transition-state theory on RPBE with PBEsol's prefactor predicts that a single Ta adatom at a close-packed step of Nb(110) (remark: the same calculation in r2SCAN+rVV10 missed its lab check on barriers; the slab's magnetism may be an artefact; the prefactor is assumed, and may be tenfold off) has a rate constant k(25 °C) per path for descent of the step by the exchange mechanism of 3.1e+07 s⁻¹, a rate constant k(100 °C) per path for descent of the step by the exchange mechanism of 2.6e+08 s⁻¹, a rate constant k(250 °C) per path for descent of the step by the exchange mechanism of 2.9e+09 s⁻¹ and a rate constant k(400 °C) per path for descent of the step by the exchange mechanism of 1.1e+10 s⁻¹. TASK on r²SCAN geometries gives InAs (F-43m) with Pb replacing 3.12% of the In atoms (5.6×10²⁰ cm⁻³) (periodic dopant array, charge state q = 0, cell fixed to the undoped r2SCAN+rVV10 lattice, no SOC) (remark: not checked against measurements; its carriers are neither clearly free nor bound) a VBM shift upon doping, with host-core alignment of -0.009 eV, a Bloch character retained by the valence band edge of 100 %, a Pb contribution to the valence band maximum of 0.7 % and a VBM spin splitting (minority − majority) of 0.021 eV. r²SCAN+rVV10//rev-vdW-DF2 predicts that the reaction CO2* → CO* + O* on Ni-terminated δ-Ni2Si(100) (axes b < a < c) precovered with 5.7 CO per nm² (simulation cell of 1.05 nm² in the surface plane) (remark: the same calculation in rev-vdW-DF2 missed its lab check on clean surfaces' barriers; the layer rearranges into a higher form than its reference, and a lower one may exist) has a transition-state energy relative to the adsorbed reactant of 0.62 eV, a reverse E_a relative to isolated adsorbed products of 1.51 eV and an E_TS relative to the gas-phase reactant of 0.31 eV. r²SCAN predicts that an O atom (bonded to 2 In and 2 Zn; 3.32 Å from the defect) at an O vacancy (charge +2; the missing O was bonded to 1 In and 3 Zn; nearest metals Zn at 2.1 Å, Zn at 2.1 Å, In at 2.5 Å, Zn at 2.8 Å and In at 3.3 Å) in amorphous InZnO_x (In/Zn = 1/3) (remark: not checked against measurements; a learned potential made the glass; without the cell's charged background, about 0.2 eV higher per unit of positive charge; with the core hole its sign may differ) has an O 1s binding energy shift without final-state effects, relative to the O average in the defect-free film of 0.00 eV and an initial-state oxygen 1s core-electron binding energy minus that of the same atom without the defect of -0.01 eV. DD-PBE0 on HSE06 geometries predicts that Cl on the O site complexed with F on the O site (Cl(O)–F(O)) in α-aluminium oxide (R-3c, rhombohedral) (charge +1, spin 1/2, about C1 symmetry, nucleus: O with 4 Al at 1.83 to 2.04 Å, 2.04 Å from the atom with the most spin) (remark: this charge is never the stable one) has a ¹⁷O A_iso of -131 MHz, an anisotropic ¹⁷O hyperfine coupling constant b (A∥ = a + 2b) of -10.9 MHz, a ¹⁷O quadrupolar coupling constant C_Q of 3.10 MHz and a N↑ − N↓ in the atom's Voronoi cell of 0.087 electrons. r²SCAN on HSE06 geometries predicts that B on the Si site complexed with F on the O site (B(Si)–F(O)) in zircon-type hafnium orthosilicate (charge -1, spin 1/2, about Cs symmetry, nucleus: O with 1 B at 1.44 Å and 2 Hf at 2.13 to 2.24 Å, 1.44 Å from the atom with the most spin) (remark: this charge is never the stable one; in a test radical the isotropic part was over 25% off the all-electron value) has a ¹⁷O A_iso of -49.0 MHz and an anisotropic ¹⁷O hyperfine coupling constant b (A∥ = a + 2b) of -5.65 MHz. one-shot HSE06 on r²SCAN+rVV10 orbitals and geometries gives a free-standing (101) film of 8 cation layers cut from non-polar orthorhombic (Pbcn) HfO2 (indexed on a 4.9 × 5.7 × 5.2 Å cell, with 2 H2O taken up on each face per 41 Å² cell) (remark: not checked against measurements; sensitive to the arrangement of H; the k-mesh can miss a band edge) an electron affinity E_vac − E_C (bulk E_C, avg. of both faces) of 1.25 eV. r²SCAN ΔSCF predicts that Ga at a substitutional site complexed with Sb at a substitutional site (Ga(Ge)–Sb(Ge)) in diamond-cubic germanium (at the measured lattice, charge 0, atom: Sb with 1 Ga at 2.61 Å and 3 Ge at 2.61 Å, part of the defect) (remark: such values missed their lab check, which had only other elements; one k-point can split like atoms by about 0.3 eV) has a Sb 3d core-level binding energy shift relative to substitutional Sb on the Ge site in charge state +1 of -0.47 eV, an initial-state Sb 3d binding-energy shift with respect to the Sb_Ge defect with charge +1 of -0.49 eV and a Sb 3d XPS shift due to final-state effects (referenced to antimony substituting for germanium in the +1 charge state) of 0.02 eV.